- AlLiSiAs2 (R3m, #160): r2SCAN density 3.37 g/cm³, cohesive energy 3.54 eV/atom
- ScW2C3 (P63/mcm): r2SCAN density 11.65 g/cm³, energy above competing phases 0 meV/atom, cohesive energy 7.51 eV/atom, states at Fermi level 0.08 per eV per atom
- RhNiY2 (Fm-3m, #225): r2SCAN density 7.18 g/cm³, energy above competing phases 34 meV/atom, cohesive energy 5.17 eV/atom, states at Fermi level 0.53 per eV per atom
- Au4Hf (I4/m, #87): PBEsol density 18.45 g/cm³, states at Fermi level 0.23 per eV per atom
- CoLaTeO6 (P6_322, #182): r2SCAN density 6.03 g/cm³, energy above competing phases -60 meV/atom, cohesive energy 5.13 eV/atom
- Mg3Se2S (P6_3/mmc, #194): r2SCAN+rVV10 density 3.75 g/cm³, energy above competing phases 26 meV/atom, cohesive energy 3.84 eV/atom
- BiSmTe (P4/nmm, #129): r2SCAN density 8.72 g/cm³, energy above competing phases -46 meV/atom, states at Fermi level 0.14 per eV per atom
- CrAl4 (Im-3m): PBEsol density 2.96 g/cm³, energy above competing phases 149 meV/atom
- VWO4 (C2/m): r2SCAN density 7.82 g/cm³, energy above competing phases -12 meV/atom, cohesive energy 6.44 eV/atom
- AuAgSb2Te2 (Cc, #9): r2SCAN+rVV10 density 8.02 g/cm³, energy above competing phases 31 meV/atom, cohesive energy 3.00 eV/atom
- Co2TlTe2 (Cmmm, #65): r2SCAN density 7.79 g/cm³, energy above competing phases 117 meV/atom, cohesive energy 3.28 eV/atom, states at Fermi level 0.07 per eV per atom
- GaAlF6 (R32): r2SCAN density 3.94 g/cm³, energy above competing phases 4 meV/atom, cohesive energy 4.85 eV/atom
- Cu3Ba2 (R-3m, #166): r2SCAN+rVV10 density 5.47 g/cm³, energy above competing phases 27 meV/atom, cohesive energy 3.36 eV/atom, states at Fermi level 0.51 per eV per atom
- CrInS3 (R3c, #161): r2SCAN density 4.48 g/cm³, energy above competing phases 57 meV/atom, cohesive energy 3.79 eV/atom
- PdNiO2 (R-3m, #166): r2SCAN density 7.67 g/cm³, energy above competing phases -20 meV/atom, cohesive energy 4.51 eV/atom, states at Fermi level 0.39 per eV per atom
- Nb4Ba2KO12 (I4/mmm, #139): r2SCAN density 5.58 g/cm³, energy above competing phases 33 meV/atom, cohesive energy 6.42 eV/atom, states at Fermi level 0.16 per eV per atom